Relaxed structures from a DFT study of these cases:
- a 2-atom Ta cluster on bare wurtzite ZnO(10-10)
- a single Ta adatom on bare wurtzite ZnO(10-10)
- a 3-atom Ta cluster on bare wurtzite ZnO(10-10)

They can include metastable forms and reference structures, such as a clean host or a free molecule. Learned potentials proposed many of the starting structures, and made any amorphous part.

A slab (O64TaZn64), relaxed in r2SCAN+rVV10 with the first 64 atoms held:
129
Lattice="12.9027 0 0 0 10.3924 0 0 0 27.8" pbc="T T F"
O 1.607 1.972 2
O 4.833 1.972 2
O 8.059 1.972 2
O 11.284 1.972 2
O 1.607 7.168 2
O 4.833 7.168 2
O 8.059 7.168 2
O 11.284 7.168 2
Zn 1.607 0.163 2.344
Zn 4.833 0.163 2.344
Zn 8.059 0.163 2.344
Zn 11.284 0.163 2.344
Zn 1.607 5.359 2.344
Zn 4.833 5.359 2.344
Zn 8.059 5.359 2.344
Zn 11.284 5.359 2.344
Zn 3.22 2.578 2.815
Zn 6.446 2.578 2.815
Zn 9.671 2.578 2.815
Zn 12.897 2.578 2.815
Zn 3.22 7.774 2.815
Zn 6.446 7.774 2.815
Zn 9.671 7.774 2.815
Zn 12.897 7.774 2.815
O 3.22 4.541 2.964
O 6.446 4.541 2.964
O 9.671 4.541 2.964
O 12.897 4.541 2.964
O 3.22 9.737 2.964
O 6.446 9.737 2.964
O 9.671 9.737 2.964
O 12.897 9.737 2.964
O 3.22 1.941 4.765
O 6.446 1.941 4.765
O 9.671 1.941 4.765
O 12.897 1.941 4.765
O 3.22 7.137 4.765
O 6.446 7.137 4.765
O 9.671 7.137 4.765
O 12.897 7.137 4.765
Zn 3.22 5.179 4.878
Zn 6.446 5.179 4.878
Zn 9.671 5.179 4.878
Zn 12.897 5.179 4.878
Zn 3.22 10.376 4.878
Zn 6.446 10.376 4.878
Zn 9.671 10.376 4.878
Zn 12.897 10.376 4.878
Zn 1.607 2.556 5.675
Zn 4.833 2.556 5.675
Zn 8.059 2.556 5.675
Zn 11.284 2.556 5.675
Zn 1.607 7.752 5.675
Zn 4.833 7.752 5.675
Zn 8.059 7.752 5.675
Zn 11.284 7.752 5.675
O 1.607 4.53 5.758
O 4.833 4.53 5.758
O 8.059 4.53 5.758
O 11.284 4.53 5.758
O 1.607 9.726 5.758
O 4.833 9.726 5.758
O 8.059 9.726 5.758
O 11.284 9.726 5.758
O 11.251 1.93 7.537
O 1.619 1.922 7.564
O 4.794 1.931 7.571
O 8.023 1.924 7.581
Zn 4.828 5.112 7.64
Zn 8.049 5.138 7.632
Zn 1.624 5.169 7.617
Zn 11.266 5.189 7.623
O 4.849 7.096 7.558
O 8.068 7.123 7.572
O 1.598 7.157 7.568
O 11.299 7.183 7.601
Zn 8.053 10.348 7.633
Zn 1.653 10.36 7.613
Zn 4.856 10.363 7.622
Zn 11.297 10.368 7.628
Zn 12.898 2.672 8.282
Zn 9.64 2.572 8.434
Zn 3.248 7.709 8.43
Zn 9.652 7.792 8.447
Zn 6.391 2.57 8.482
O 12.895 4.592 8.539
Zn 6.447 7.735 8.452
Zn 0.014 7.776 8.468
O 3.247 9.683 8.53
Zn 3.21 2.569 8.552
O 3.2 4.532 8.556
O 6.449 4.529 8.559
O 9.677 4.536 8.561
O 6.446 9.702 8.583
O 9.701 9.755 8.594
O 0.041 9.823 8.756
O 12.596 1.856 10.071
O 3.181 1.821 10.384
O 6.378 1.916 10.376
O 9.643 1.929 10.398
O 3.152 7.069 10.367
O 6.429 7.091 10.385
O 0.115 7.156 10.398
O 9.641 7.189 10.399
Zn 3.105 10.267 10.436
Zn 0.103 5.146 10.485
Zn 3.161 5.064 10.508
Zn 6.395 5.092 10.503
Zn 9.61 5.201 10.471
Zn 6.423 10.359 10.466
Zn 9.588 10.375 10.477
Ta 0.06 0.118 10.731
Zn 1.693 8.252 10.798
Zn 11.183 2.924 10.91
Zn 7.983 2.733 10.99
Zn 11.326 7.738 10.971
Zn 4.784 7.803 10.986
Zn 7.995 7.938 11.039
O 1.588 4.337 11.333
O 4.787 4.479 11.297
O 8.046 4.55 11.323
O 11.302 4.707 11.276
O 11.389 9.69 11.312
Zn 4.78 2.611 11.388
O 4.764 9.658 11.379
O 8.03 9.761 11.375
Zn 1.704 2.52 11.511
O 0.92 0.89 12.168
Zn 4.738 0.665 12.852

A slab (O64TaZn64), relaxed in PBEsol with the first 64 atoms held:
129
Lattice="12.9027 0 0 0 10.3924 0 0 0 27.8" pbc="T T F"
O 1.607 1.972 2
O 4.833 1.972 2
O 8.059 1.972 2
O 11.284 1.972 2
O 1.607 7.168 2
O 4.833 7.168 2
O 8.059 7.168 2
O 11.284 7.168 2
Zn 1.607 0.163 2.344
Zn 4.833 0.163 2.344
Zn 8.059 0.163 2.344
Zn 11.284 0.163 2.344
Zn 1.607 5.359 2.344
Zn 4.833 5.359 2.344
Zn 8.059 5.359 2.344
Zn 11.284 5.359 2.344
Zn 3.22 2.578 2.815
Zn 6.446 2.578 2.815
Zn 9.671 2.578 2.815
Zn 12.897 2.578 2.815
Zn 3.22 7.774 2.815
Zn 6.446 7.774 2.815
Zn 9.671 7.774 2.815
Zn 12.897 7.774 2.815
O 3.22 4.541 2.964
O 6.446 4.541 2.964
O 9.671 4.541 2.964
O 12.897 4.541 2.964
O 3.22 9.737 2.964
O 6.446 9.737 2.964
O 9.671 9.737 2.964
O 12.897 9.737 2.964
O 3.22 1.941 4.765
O 6.446 1.941 4.765
O 9.671 1.941 4.765
O 12.897 1.941 4.765
O 3.22 7.137 4.765
O 6.446 7.137 4.765
O 9.671 7.137 4.765
O 12.897 7.137 4.765
Zn 3.22 5.179 4.878
Zn 6.446 5.179 4.878
Zn 9.671 5.179 4.878
Zn 12.897 5.179 4.878
Zn 3.22 10.376 4.878
Zn 6.446 10.376 4.878
Zn 9.671 10.376 4.878
Zn 12.897 10.376 4.878
Zn 1.607 2.556 5.675
Zn 4.833 2.556 5.675
Zn 8.059 2.556 5.675
Zn 11.284 2.556 5.675
Zn 1.607 7.752 5.675
Zn 4.833 7.752 5.675
Zn 8.059 7.752 5.675
Zn 11.284 7.752 5.675
O 1.607 4.53 5.758
O 4.833 4.53 5.758
O 8.059 4.53 5.758
O 11.284 4.53 5.758
O 1.607 9.726 5.758
O 4.833 9.726 5.758
O 8.059 9.726 5.758
O 11.284 9.726 5.758
O 11.247 1.93 7.541
O 1.617 1.923 7.568
O 4.797 1.931 7.575
O 8.023 1.924 7.584
Zn 4.827 5.112 7.644
Zn 8.048 5.137 7.636
Zn 1.623 5.167 7.622
Zn 11.267 5.188 7.627
O 4.847 7.098 7.564
O 8.066 7.123 7.578
O 1.598 7.156 7.573
O 11.3 7.182 7.607
Zn 8.052 10.347 7.637
Zn 1.652 10.358 7.618
Zn 4.857 10.362 7.625
Zn 11.293 10.367 7.631
Zn 12.895 2.673 8.284
Zn 9.637 2.576 8.441
Zn 3.246 7.711 8.443
Zn 6.393 2.57 8.489
Zn 6.445 7.738 8.461
Zn 0.016 7.774 8.48
Zn 9.652 7.789 8.454
O 3.247 9.686 8.538
Zn 3.21 2.569 8.553
O 3.2 4.532 8.569
O 6.447 4.532 8.572
O 9.677 4.541 8.574
O 12.894 4.592 8.555
O 6.446 9.707 8.597
O 9.7 9.753 8.604
O 0.038 9.823 8.764
O 12.584 1.855 10.076
O 3.184 1.825 10.389
O 6.381 1.918 10.389
O 9.637 1.928 10.409
O 0.115 7.149 10.419
O 3.152 7.063 10.384
O 6.429 7.088 10.401
O 9.643 7.186 10.417
Zn 0.099 5.138 10.507
Zn 3.159 5.059 10.526
Zn 6.394 5.091 10.52
Zn 9.614 5.198 10.492
Zn 3.106 10.271 10.451
Zn 6.425 10.36 10.487
Zn 9.584 10.376 10.487
Ta 0.056 0.12 10.734
Zn 1.693 8.261 10.793
Zn 11.174 2.929 10.907
Zn 7.982 2.75 10.986
Zn 4.782 7.818 10.983
Zn 11.328 7.764 10.959
Zn 7.994 7.954 11.029
O 4.787 4.49 11.329
O 11.302 4.701 11.31
O 11.386 9.705 11.339
Zn 4.779 2.622 11.384
O 1.587 4.338 11.366
O 8.046 4.56 11.353
O 4.765 9.665 11.402
O 8.034 9.768 11.404
Zn 1.704 2.517 11.513
O 0.935 0.88 12.168
Zn 4.736 0.692 12.872

A slab (O64TaZn64), relaxed in rev-vdW-DF2 with the first 64 atoms held:
129
Lattice="12.9027 0 0 0 10.3924 0 0 0 27.8" pbc="T T F"
O 1.607 1.972 2
O 4.833 1.972 2
O 8.059 1.972 2
O 11.284 1.972 2
O 1.607 7.168 2
O 4.833 7.168 2
O 8.059 7.168 2
O 11.284 7.168 2
Zn 1.607 0.163 2.344
Zn 4.833 0.163 2.344
Zn 8.059 0.163 2.344
Zn 11.284 0.163 2.344
Zn 1.607 5.359 2.344
Zn 4.833 5.359 2.344
Zn 8.059 5.359 2.344
Zn 11.284 5.359 2.344
Zn 3.22 2.578 2.815
Zn 6.446 2.578 2.815
Zn 9.671 2.578 2.815
Zn 12.897 2.578 2.815
Zn 3.22 7.774 2.815
Zn 6.446 7.774 2.815
Zn 9.671 7.774 2.815
Zn 12.897 7.774 2.815
O 3.22 4.541 2.964
O 6.446 4.541 2.964
O 9.671 4.541 2.964
O 12.897 4.541 2.964
O 3.22 9.737 2.964
O 6.446 9.737 2.964
O 9.671 9.737 2.964
O 12.897 9.737 2.964
O 3.22 1.941 4.765
O 6.446 1.941 4.765
O 9.671 1.941 4.765
O 12.897 1.941 4.765
O 3.22 7.137 4.765
O 6.446 7.137 4.765
O 9.671 7.137 4.765
O 12.897 7.137 4.765
Zn 3.22 5.179 4.878
Zn 6.446 5.179 4.878
Zn 9.671 5.179 4.878
Zn 12.897 5.179 4.878
Zn 3.22 10.376 4.878
Zn 6.446 10.376 4.878
Zn 9.671 10.376 4.878
Zn 12.897 10.376 4.878
Zn 1.607 2.556 5.675
Zn 4.833 2.556 5.675
Zn 8.059 2.556 5.675
Zn 11.284 2.556 5.675
Zn 1.607 7.752 5.675
Zn 4.833 7.752 5.675
Zn 8.059 7.752 5.675
Zn 11.284 7.752 5.675
O 1.607 4.53 5.758
O 4.833 4.53 5.758
O 8.059 4.53 5.758
O 11.284 4.53 5.758
O 1.607 9.726 5.758
O 4.833 9.726 5.758
O 8.059 9.726 5.758
O 11.284 9.726 5.758
O 1.617 1.92 7.589
O 4.795 1.934 7.599
O 8.025 1.927 7.607
O 11.249 1.927 7.562
Zn 1.625 5.16 7.646
O 4.849 7.098 7.583
O 8.065 7.124 7.597
O 1.598 7.162 7.595
O 11.299 7.186 7.625
Zn 1.647 10.345 7.645
Zn 4.827 5.103 7.669
Zn 8.046 5.128 7.66
Zn 11.268 5.181 7.653
Zn 8.052 10.339 7.66
Zn 4.854 10.352 7.65
Zn 11.295 10.354 7.662
Zn 12.894 2.657 8.346
Zn 9.641 2.562 8.504
Zn 3.251 7.7 8.5
Zn 6.446 7.724 8.522
Zn 0.013 7.758 8.541
Zn 9.65 7.771 8.517
Zn 3.207 2.553 8.616
Zn 6.395 2.553 8.551
O 3.2 4.531 8.626
O 6.447 4.529 8.63
O 9.677 4.541 8.627
O 12.896 4.59 8.608
O 3.243 9.69 8.596
O 6.447 9.706 8.647
O 9.698 9.75 8.656
O 0.042 9.822 8.838
O 12.587 1.854 10.16
O 3.161 7.064 10.449
O 3.174 1.833 10.48
O 6.371 1.91 10.469
O 9.631 1.921 10.485
O 0.108 7.14 10.484
O 6.43 7.088 10.474
O 9.637 7.179 10.49
Zn 3.118 10.268 10.528
Zn 0.098 5.12 10.58
Zn 3.163 5.056 10.601
Zn 6.396 5.081 10.594
Zn 9.608 5.179 10.562
Zn 6.415 10.339 10.558
Zn 9.571 10.354 10.558
Ta 0.05 0.11 10.822
Zn 1.693 8.251 10.918
Zn 7.974 2.719 11.141
Zn 11.169 2.896 11.074
Zn 11.324 7.715 11.119
Zn 4.786 7.8 11.135
Zn 7.995 7.922 11.197
O 4.789 4.491 11.445
O 11.299 4.694 11.422
O 11.38 9.688 11.431
Zn 4.777 2.61 11.498
O 1.591 4.351 11.482
O 8.044 4.55 11.469
O 4.762 9.669 11.514
O 8.025 9.762 11.517
Zn 1.697 2.522 11.65
O 0.916 0.869 12.279
Zn 4.762 0.693 13.082

A slab (O64Ta3Zn64), relaxed in r2SCAN+rVV10 with the first 64 atoms held:
131
Lattice="12.9027 0 0 0 10.3924 0 0 0 27.8" pbc="T T F"
O 1.607 1.972 2
O 4.833 1.972 2
O 8.059 1.972 2
O 11.284 1.972 2
O 1.607 7.168 2
O 4.833 7.168 2
O 8.059 7.168 2
O 11.284 7.168 2
Zn 1.607 0.163 2.344
Zn 4.833 0.163 2.344
Zn 8.059 0.163 2.344
Zn 11.284 0.163 2.344
Zn 1.607 5.359 2.344
Zn 4.833 5.359 2.344
Zn 8.059 5.359 2.344
Zn 11.284 5.359 2.344
Zn 3.22 2.578 2.815
Zn 6.446 2.578 2.815
Zn 9.671 2.578 2.815
Zn 12.897 2.578 2.815
Zn 3.22 7.774 2.815
Zn 6.446 7.774 2.815
Zn 9.671 7.774 2.815
Zn 12.897 7.774 2.815
O 3.22 4.541 2.964
O 6.446 4.541 2.964
O 9.671 4.541 2.964
O 12.897 4.541 2.964
O 3.22 9.737 2.964
O 6.446 9.737 2.964
O 9.671 9.737 2.964
O 12.897 9.737 2.964
O 3.22 1.941 4.765
O 6.446 1.941 4.765
O 9.671 1.941 4.765
O 12.897 1.941 4.765
O 3.22 7.137 4.765
O 6.446 7.137 4.765
O 9.671 7.137 4.765
O 12.897 7.137 4.765
Zn 3.22 5.179 4.878
Zn 6.446 5.179 4.878
Zn 9.671 5.179 4.878
Zn 12.897 5.179 4.878
Zn 3.22 10.376 4.878
Zn 6.446 10.376 4.878
Zn 9.671 10.376 4.878
Zn 12.897 10.376 4.878
Zn 1.607 2.556 5.675
Zn 4.833 2.556 5.675
Zn 8.059 2.556 5.675
Zn 11.284 2.556 5.675
Zn 1.607 7.752 5.675
Zn 4.833 7.752 5.675
Zn 8.059 7.752 5.675
Zn 11.284 7.752 5.675
O 1.607 4.53 5.758
O 4.833 4.53 5.758
O 8.059 4.53 5.758
O 11.284 4.53 5.758
O 1.607 9.726 5.758
O 4.833 9.726 5.758
O 8.059 9.726 5.758
O 11.284 9.726 5.758
Zn 1.638 0.095 7.516
O 8.014 1.888 7.511
O 11.137 1.971 7.534
O 1.661 7.049 7.549
Zn 11.224 0.035 7.573
Zn 4.987 0.061 7.552
O 4.831 2.005 7.584
Zn 1.562 5.039 7.64
Zn 4.828 5.136 7.623
Zn 11.242 5.061 7.646
Zn 8.051 5.206 7.615
O 4.86 7.127 7.576
O 11.258 7.077 7.555
O 1.483 2.013 7.669
O 8.106 7.209 7.651
Zn 8.139 10.334 7.656
Zn 0.016 7.592 8.328
Zn 3.239 7.682 8.434
O 0.058 9.73 8.428
Zn 3.175 2.539 8.502
Zn 6.503 2.622 8.466
O 9.615 4.493 8.502
Zn 6.432 7.76 8.545
O 3.277 9.852 8.482
Zn 12.661 2.463 8.626
O 12.877 4.442 8.613
O 3.207 4.53 8.618
O 6.43 4.592 8.58
Zn 9.759 7.766 8.592
O 6.48 9.742 8.582
Zn 9.566 2.474 8.697
O 9.783 9.788 8.764
O 11.892 1.101 10.061
O 3.484 1.544 10.211
O 12.819 7.894 10.232
O 3.328 8.014 10.335
Zn 6.559 0.054 10.422
O 6.525 1.988 10.404
Zn 3.062 5.147 10.443
Zn 9.653 5.092 10.42
Ta 12.807 9.787 10.392
Ta 3.339 9.972 10.433
Zn 6.476 5.229 10.48
O 9.827 7.088 10.503
O 6.436 7.248 10.506
Zn 12.82 4.769 10.568
Ta 9.903 0.406 10.735
Zn 8.336 2.737 10.848
Zn 4.843 2.678 10.925
O 11.168 4.115 11.041
Zn 8.168 7.863 10.952
O 8.308 9.812 11.087
O 1.571 10.15 11.204
O 4.741 4.537 11.264
O 8.034 4.539 11.301
O 1.488 5.325 11.382
O 4.942 9.876 11.388
O 11.221 9.528 11.476
Zn 11.418 7.245 11.688
Zn 4.928 7.722 11.766
O 9.69 1.666 12.066
Zn 11.181 2.927 12.56
Zn 0.606 6.613 12.716
Zn 4.41 5.341 13.063
Zn 2.979 7.321 13.31
Zn 0.065 3.733 13.893
Zn 2.144 4.97 14.044

A slab (O64Ta3Zn64), relaxed in PBEsol with the first 64 atoms held:
131
Lattice="12.9027 0 0 0 10.3924 0 0 0 27.8" pbc="T T F"
O 1.607 1.972 2
O 4.833 1.972 2
O 8.059 1.972 2
O 11.284 1.972 2
O 1.607 7.168 2
O 4.833 7.168 2
O 8.059 7.168 2
O 11.284 7.168 2
Zn 1.607 0.163 2.344
Zn 4.833 0.163 2.344
Zn 8.059 0.163 2.344
Zn 11.284 0.163 2.344
Zn 1.607 5.359 2.344
Zn 4.833 5.359 2.344
Zn 8.059 5.359 2.344
Zn 11.284 5.359 2.344
Zn 3.22 2.578 2.815
Zn 6.446 2.578 2.815
Zn 9.671 2.578 2.815
Zn 12.897 2.578 2.815
Zn 3.22 7.774 2.815
Zn 6.446 7.774 2.815
Zn 9.671 7.774 2.815
Zn 12.897 7.774 2.815
O 3.22 4.541 2.964
O 6.446 4.541 2.964
O 9.671 4.541 2.964
O 12.897 4.541 2.964
O 3.22 9.737 2.964
O 6.446 9.737 2.964
O 9.671 9.737 2.964
O 12.897 9.737 2.964
O 3.22 1.941 4.765
O 6.446 1.941 4.765
O 9.671 1.941 4.765
O 12.897 1.941 4.765
O 3.22 7.137 4.765
O 6.446 7.137 4.765
O 9.671 7.137 4.765
O 12.897 7.137 4.765
Zn 3.22 5.179 4.878
Zn 6.446 5.179 4.878
Zn 9.671 5.179 4.878
Zn 12.897 5.179 4.878
Zn 3.22 10.376 4.878
Zn 6.446 10.376 4.878
Zn 9.671 10.376 4.878
Zn 12.897 10.376 4.878
Zn 1.607 2.556 5.675
Zn 4.833 2.556 5.675
Zn 8.059 2.556 5.675
Zn 11.284 2.556 5.675
Zn 1.607 7.752 5.675
Zn 4.833 7.752 5.675
Zn 8.059 7.752 5.675
Zn 11.284 7.752 5.675
O 1.607 4.53 5.758
O 4.833 4.53 5.758
O 8.059 4.53 5.758
O 11.284 4.53 5.758
O 1.607 9.726 5.758
O 4.833 9.726 5.758
O 8.059 9.726 5.758
O 11.284 9.726 5.758
Zn 1.644 0.097 7.519
O 8.02 1.893 7.518
O 11.134 1.968 7.537
Zn 11.217 0.03 7.577
Zn 4.989 0.058 7.557
O 4.84 2.004 7.587
Zn 1.563 5.041 7.644
Zn 4.83 5.134 7.628
Zn 11.245 5.069 7.648
Zn 8.05 5.199 7.62
O 1.656 7.052 7.556
O 4.857 7.125 7.581
O 11.255 7.086 7.564
O 1.491 2.015 7.674
O 8.103 7.202 7.652
Zn 8.134 10.339 7.659
Zn 0.013 7.607 8.333
Zn 3.238 7.679 8.445
O 0.056 9.741 8.433
Zn 3.185 2.538 8.505
Zn 6.509 2.618 8.48
O 9.62 4.497 8.51
O 3.281 9.851 8.489
Zn 12.665 2.464 8.613
O 12.878 4.443 8.627
O 3.205 4.532 8.632
O 6.429 4.59 8.596
Zn 6.432 7.749 8.552
Zn 9.749 7.772 8.595
O 6.482 9.732 8.589
Zn 9.572 2.475 8.705
O 9.777 9.796 8.78
O 11.884 1.105 10.066
O 3.494 1.54 10.214
O 12.827 7.905 10.242
O 3.297 8.015 10.347
Zn 6.55 0.038 10.432
O 6.535 1.97 10.416
Zn 9.633 5.087 10.428
Ta 12.812 9.802 10.399
Ta 3.336 9.974 10.442
Zn 3.057 5.119 10.466
Zn 6.478 5.217 10.504
O 9.812 7.086 10.512
O 6.426 7.233 10.521
Zn 12.821 4.768 10.582
Ta 9.916 0.399 10.75
Zn 8.344 2.726 10.846
Zn 4.854 2.678 10.912
Zn 8.154 7.879 10.936
O 11.163 4.145 11.075
O 8.312 9.819 11.107
O 1.571 10.173 11.222
O 4.74 4.525 11.303
O 8.031 4.52 11.333
O 1.491 5.29 11.426
O 4.937 9.863 11.41
O 11.23 9.53 11.496
Zn 11.414 7.234 11.661
Zn 4.897 7.706 11.758
O 9.707 1.662 12.086
Zn 11.117 2.981 12.611
Zn 0.572 6.601 12.725
Zn 4.361 5.37 13.08
Zn 2.926 7.369 13.301
Zn 12.866 3.881 13.944
Zn 2.112 5.028 14.084

A slab (O64Ta3Zn64), relaxed in rev-vdW-DF2 with the first 64 atoms held:
131
Lattice="12.9027 0 0 0 10.3924 0 0 0 27.8" pbc="T T F"
O 1.607 1.972 2
O 4.833 1.972 2
O 8.059 1.972 2
O 11.284 1.972 2
O 1.607 7.168 2
O 4.833 7.168 2
O 8.059 7.168 2
O 11.284 7.168 2
Zn 1.607 0.163 2.344
Zn 4.833 0.163 2.344
Zn 8.059 0.163 2.344
Zn 11.284 0.163 2.344
Zn 1.607 5.359 2.344
Zn 4.833 5.359 2.344
Zn 8.059 5.359 2.344
Zn 11.284 5.359 2.344
Zn 3.22 2.578 2.815
Zn 6.446 2.578 2.815
Zn 9.671 2.578 2.815
Zn 12.897 2.578 2.815
Zn 3.22 7.774 2.815
Zn 6.446 7.774 2.815
Zn 9.671 7.774 2.815
Zn 12.897 7.774 2.815
O 3.22 4.541 2.964
O 6.446 4.541 2.964
O 9.671 4.541 2.964
O 12.897 4.541 2.964
O 3.22 9.737 2.964
O 6.446 9.737 2.964
O 9.671 9.737 2.964
O 12.897 9.737 2.964
O 3.22 1.941 4.765
O 6.446 1.941 4.765
O 9.671 1.941 4.765
O 12.897 1.941 4.765
O 3.22 7.137 4.765
O 6.446 7.137 4.765
O 9.671 7.137 4.765
O 12.897 7.137 4.765
Zn 3.22 5.179 4.878
Zn 6.446 5.179 4.878
Zn 9.671 5.179 4.878
Zn 12.897 5.179 4.878
Zn 3.22 10.376 4.878
Zn 6.446 10.376 4.878
Zn 9.671 10.376 4.878
Zn 12.897 10.376 4.878
Zn 1.607 2.556 5.675
Zn 4.833 2.556 5.675
Zn 8.059 2.556 5.675
Zn 11.284 2.556 5.675
Zn 1.607 7.752 5.675
Zn 4.833 7.752 5.675
Zn 8.059 7.752 5.675
Zn 11.284 7.752 5.675
O 1.607 4.53 5.758
O 4.833 4.53 5.758
O 8.059 4.53 5.758
O 11.284 4.53 5.758
O 1.607 9.726 5.758
O 4.833 9.726 5.758
O 8.059 9.726 5.758
O 11.284 9.726 5.758
Zn 1.645 0.071 7.549
O 8.014 1.893 7.542
Zn 4.975 0.044 7.584
Zn 11.218 0.012 7.604
O 4.817 2.002 7.605
O 11.134 1.962 7.56
Zn 8.058 5.191 7.647
O 1.658 7.056 7.577
O 4.86 7.13 7.602
O 11.256 7.086 7.586
O 1.492 2.005 7.686
Zn 1.569 5.034 7.665
Zn 4.829 5.128 7.651
Zn 11.241 5.059 7.669
O 8.11 7.206 7.68
Zn 8.133 10.325 7.686
Zn 0.013 7.58 8.403
Zn 6.488 2.605 8.521
Zn 3.242 7.661 8.509
O 0.058 9.73 8.501
Zn 3.172 2.542 8.568
O 9.627 4.493 8.578
O 6.431 4.59 8.642
Zn 6.436 7.74 8.611
O 6.474 9.736 8.64
O 3.277 9.835 8.558
Zn 12.673 2.441 8.658
O 12.879 4.438 8.677
O 3.205 4.551 8.699
Zn 9.756 7.758 8.667
Zn 9.561 2.454 8.765
O 9.78 9.795 8.839
O 11.89 1.11 10.144
O 3.452 1.538 10.285
O 12.826 7.881 10.325
O 3.309 7.99 10.435
Zn 6.547 0.034 10.501
O 6.504 1.981 10.477
Zn 9.658 5.069 10.514
Zn 3.066 5.176 10.549
Ta 12.808 9.785 10.479
Ta 3.326 9.956 10.524
Zn 12.862 4.739 10.64
Zn 6.465 5.21 10.569
O 9.841 7.081 10.603
O 6.426 7.239 10.597
Ta 9.91 0.402 10.832
Zn 8.318 2.732 10.94
Zn 4.814 2.658 11.052
Zn 8.168 7.837 11.084
O 8.31 9.808 11.189
O 11.199 4.198 11.259
O 1.564 10.141 11.331
O 4.732 4.53 11.406
O 8.03 4.54 11.431
O 4.921 9.891 11.509
O 1.5 5.292 11.551
O 11.231 9.536 11.59
Zn 11.422 7.216 11.83
Zn 4.943 7.71 11.922
O 9.694 1.661 12.177
Zn 11.174 2.935 12.737
Zn 0.64 6.627 12.857
Zn 4.463 5.256 13.291
Zn 3.02 7.323 13.536
Zn 0.089 3.607 14.146
Zn 2.174 4.896 14.323
